the gas-phase insertion SiCl4 + SiHCl → SiHCl2SiCl3 / PW6B95-D3(BJ)//ωB97X-D3(BJ) / heat of reaction ΔH at 298 K -192.2 kJ mol⁻¹